Simulation summary

When ordered PtS0.5Se1.5 (P-1, No. 2) is calculated with r²SCAN+rVV10 (remark: doubtful: it includes the strain energy of another functional's geometry), the formation energy is -0.44 eV per atom. When WCuKN2 (P-4m2, No. 115) is calculated with WC (remark: doubtful: it includes the strain energy of another functional's geometry), the formation energy is 0.08 eV per atom. We ran PET-OMat-S (machine-learned potential) on Al3PAsSb (P3m1, No. 156) and found that its formation energy is -0.36 eV per atom. Experimentally, ZrO2 (P21/c) has a formation enthalpy of -261.5 kcal/mol, or -3.78 eV/atom (monoclinic, 298 K). We ran GGA-PBEsol on monoclinic zirconium dioxide and found that its formation energy is -3.57 eV per atom.